| Crystal | Space group | System | Theory | Frequency of the lowest Γ-point optical mode (negative values denote imaginary frequencies) [cm-1] |
|---|---|---|---|---|
| C$_{7}$H$_{7}$ClO$_{4}$ | #2 | P = 2 GPa | rVV10 | 51.98 |
| Ga$_{5}$NSb$_{4}$ | #44 | - | PET-OMat-S (machine-learned potential) | -93.91 |
| K$_{2}$LiBi | #63 | - | optPBE-vdW | 46.72 |
| C10H10Cl4N2Pt | C2/m | at 3 GPa | MACE-MPA-0+D3(BJ) (machine-learned potential) | 61.61 |